DFT results

| compound | symmetry | case | method | remark | result | experimental value |
|---|---|---|---|---|---|---|
| FeCoNi | I4mm | - | PBE | - | lattice parameter along the a axis 2.492 Å; length of lattice vector c 10.85 Å; crystal density 8.553 g/cm³; average nearest-neighbor distance 2.486 Å | - |
| Ge₃Zn₅O₈ | Pm | - | PBEsol | doubtful | harmonic average of the effective mass of holes over crystal directions 1.608 m_0 | - |
| Fe₃PtPd | P4mm | at the lattice parameters of Fe₃PtNi | PBE | - | D(E) averaged from about 0.2 eV below to about 0.2 eV above E_F 0.825 states/eV per atom; spin polarisation of the electronic states near the Fermi level -12.03 %; maximum local spin moment 2.800 μB | - |
| In₂PdSn | P3m1 | - | PBE | - | crystal density 7.892 g/cm³; average nearest-neighbor distance 2.926 Å; lattice parameter along the a axis 3.432 Å; length of lattice vector c 9.378 Å; average distance from the Pd site to its 6 nearest neighbors 2.795 Å | - |
| Pt₂Zn₃ | P6₃/mmc | - | PET-OMat-S (machine-learned potential) | - | softest optical mode frequency at q = 0 (negative if unstable) 42.39 cm⁻¹ | - |
| TiAsCl | P3m1 | +3% biaxial strain in the (0001) plane, other dimensions held | PBE+D3(BJ) | - | average nearest-neighbor distance 2.523 Å; shortest center-to-vertex distance in the Cl coordination polyhedron 2.589 Å; distance from chlorine to the furthest atom in its first coordination sphere 2.589 Å | - |
| BaSrAs₄O₁₂ | P2/m | - | MACE-MPA-0+D3(BJ) (machine-learned potential) | - | volume 13.3 Å3/atom | - |
| SnMoS₄ | Cm | uniaxial strain ∥ [010]: +1.6% | PBE+D3(BJ) | - | D(E) averaged from about 0.2 eV below to about 0.2 eV above E_F 0.312 states/eV per atom; strain-induced change in total energy 1.717 meV per atom; axial stress under uniaxial loading (tensile positive) 1.966 GPa | - |
| Zr₂N | P4₂/mnm | uniaxial strain ∥ [001]: +3.6% | SCAN | - | D(E) averaged from about 0.2 eV below to about 0.2 eV above E_F 0.484 states/eV per atom | - |
| HfVPtTe₆ | P3m1 | -0.75% (0001) biaxial strain | PBE+D3(BJ) | - | lattice parameter along the a axis 3.873 Å; length of lattice vector c 17.86 Å; crystal density 8.516 g/cm³; average nearest-neighbor distance 2.751 Å; shortest center-to-vertex distance in the Pt coordination polyhedron 2.662 Å; distance from platinum to the furthest atom in its first coordination sphere 2.664 Å | - |
| WMoS₃Se | P3m1 | +3% (0001) biaxial strain | PBE+D3(BJ) | - | theoretical band gap 0.50 eV | - |
| ZrS₂ | P3̄m1 | -0.75% (0001) biaxial strain | LDA | - | theoretical band gap 0.49 eV | unstrained ZrS2 (P-3m1): band gap 1.82 eV |
| Sn₂Pt₂S₄Te₃Se | - | atomically thin sheet | r²SCAN | doubtful | VBM depth below vacuum 4.84 eV | - |
| KAuS₅ | Ibam | shear strain of +3.6% between the [010] and [001] directions | PBEsol | doubtful: the differences between the cells may be largely numerical noise or rounding | harmonic average of the effective mass of holes over crystal directions 1.668 m_0 | - |
| hcp Sc | P6₃/mmc | at a pressure of 1.5 GPa | PBEsol | - | D(E) averaged from about 0.2 eV below to about 0.2 eV above E_F 1.863 states/eV per atom; ⟨v_F⟩ 2.529 10⁵ m/s | - |
| K₂NaCl₃ | P3̄m1 | +2.4% (0001) biaxial strain | SevenNet-l3i5 (machine-learned potential) | - | strain-induced change in total energy 2.928 meV per atom; average in-plane stress (tensile positive) 0.653 GPa | - |
| SrCdF₄ | P4/mmm | - | PW91 | - | volume 15.1 Å3/atom | - |
| WO3 | P1 | -0.75% biaxial strain in the (001) plane | BLYP | doubtful | electron effective mass m* 2.43 m_0 | unstrained WO3 (P21/c): electron mass 0.9 m_e (298 K, approximate value) |
| CoF2 | P42/mnm | +1.6% biaxial strain in the (001) plane | LDA | without LO-TO splitting | ω_max(Γ) 475 cm⁻¹ | - |
| Cs₃IBr₂ | P6̄m2 | - | PBEsol+D3(BJ) | - | C13 11.46 GPa; C33 26.13 GPa; C44 10.62 GPa; Hill-averaged Poisson ratio 0.349; aggregate compressional wave velocity V_P 2.196 km/s; polycrystalline transverse sound velocity 1.056 km/s | - |
| B₆N₅As | Cm | - | GFN1-xTB (tight binding) | - | G_VRH 238.5 GPa; E_Hill 565.3 GPa; Hill-averaged Poisson ratio 0.185; Vickers hardness (empirical model) 36.01 GPa; aggregate compressional wave velocity V_P 12.33 km/s | - |
| ordered Sc₀.₇₅In₀.₂₅N | C2/m | at a pressure of 1.5 GPa | PBE | - | softest optical mode frequency at q = 0 (negative if unstable) 131.2 cm⁻¹; mean electronic dielectric constant ε_∞ 9.651; isotropically averaged refractive index n(λ → ∞) 3.107 | - |
| TaNbRu2 | P4/mmm | - | PBEsol | - | formation energy -0.23 eV/atom | - |
| Cs₂LiInI₆ | P4/mmm | at the lattice parameters of Cs₂LiGaI₆ | PBEsol | - | theoretical band gap 0.00 eV | - |